r2SCAN+rVV10 gives the reaction Ge2H6(g) + Cl* → GeH3* + GeH3Cl(g) (exchange with a surface group; the two bonds swap partners) at a surface Si atom that is rebonded to a step on Cl-covered Si(001)-2×1 with rebonded SB steps (4.73 nm² cell) (remark: not checked against measurements) an Ea from the adsorbed state of 2.28 eV, a transition state energy with respect to the isolated reactants of 1.95 eV and an overall kinetic barrier for reaction and desorption (largest cumulative climb between any state and a later one) of 2.28 eV.
RPBE//r2SCAN+rVV10 predicts that the reaction O-H* + SiH3(NSi2H6) → O-SiH3* + disilazane (first ligand exchange) on low-cristobalite SiO₂(101) with 4.9 single silanol groups per square nanometre (surface supercell of 1.63 nm²) (remark: r2SCAN+rVV10 missed its lab check on barriers) has an Ea from the adsorbed state of 0.98 eV, a transition state energy with respect to the isolated reactants of 1.17 eV, a reverse activation barrier measured from the adsorbed final state of 1.32 eV and an overall kinetic barrier for reaction and desorption (largest cumulative climb between any state and a later one) of 1.17 eV.
optB88-vdW//r2SCAN+rVV10 gives the reaction N-H* + SiMe3(NMe2) → N-SiMe3* + HNMe2 (SiMe3(NMe2) = (dimethylamino)trimethylsilane) on amorphous Si₃N₄ surface with 4.3 NH₂ nm⁻² and 4.3 NH nm⁻² (supercell area of 1.16 nm²) (remark: r2SCAN+rVV10 missed its lab check on barriers; its edge-sharing tetrahedra may be unusually reactive; one patch of a glass that a learned potential made; the slab has a lower form) an activation barrier relative to the adsorbed state of 1.37 eV and a TS energy relative to separated reactants of 0.52 eV.